{"compound": "Si at an Ni site in a-Ni55W45", "system": "mean of the per-site values", "method": "PBEsol on r2SCAN geometries", "remark": "not checked against measurements; a learned potential made the glass; only 2 sites gave a value; sites were chosen for an easy hop of the host's atom", "Eb(solute–V_Ni), neighbouring pair, positive for attraction [eV]": 0.06, "barrier to jump into a neighbouring Ni vacancy [eV]": 1.13}